According to B3LYP, SrCaTi<sub>2</sub>O<sub>6</sub> (space group No. 121) (+4.5% [100]/[001] shear strain) has a computed smallest direct gap of 4.168 eV.
According to rSCAN, Mn<sub>3</sub>CuAu<sub>2</sub>Sn<sub>2</sub> (space group No. 38) (uniaxially strained by +2% along [100]) has a net magnetic moment of 1.46 μB per atom.
According to DFT (r2SCAN), HgNiP<sub>2</sub>O<sub>7</sub> (space group No. 15) has a net magnetic moment of 0.18 μB per atom.
According to MS2, KPbAs (space group No. 194) has a density of states within about 0.2 eV of the Fermi level of 0.590 states/eV per atom.
At the DFT (PBEsol) level, B3P2N (space group Cmc21) shows a computed smallest direct gap of 0.738 eV.
At the DFT (PBEsol) level, vanadium(III) oxyfluoride (space group No. 62) shows a net magnetic moment of 0.67 μB per atom.
At the DFT (PBE) level, BST 50/50 (space group No. 123) shows a lattice constant a of 3.988 Å, a lattice constant c of 7.972 Å, a density of 5.456 g/cm³, a mean distance to the nearest neighbour of 2.146 Å, a shortest distance from Ba to its first shell of neighbours of 2.820 Å and a longest distance from Ba to its first shell of neighbours of 2.868 Å.
According to PET-OMAD-S+D3(BJ) (machine-learned potential), BiSb<sub>3</sub>Se<sub>3</sub>Te<sub>3</sub> (space group No. 160) has a volume of 27.6 Å³ per atom.
According to DFT (PBE), Nb3HfO8 (space group Imm2) (remark: doubtful: it includes the strain energy of another functional's geometry) has a formation energy of -2.68 eV per atom.
According to DFT (PBEsol), SnGe<sub>2</sub>SiO<sub>8</sub> (space group No. 5) (biaxially strained by +3% in the (100) plane) has a computed smallest direct gap of 2.913 eV.
According to optB88-vdW, ZnSn<sub>3</sub>O<sub>4</sub> (space group No. 99) has a formation energy of -1.47 eV per atom.
According to DFT (PBEsol), HfTa5N6 (space group P-6m2) has a volume of 10.6 Å³ per atom.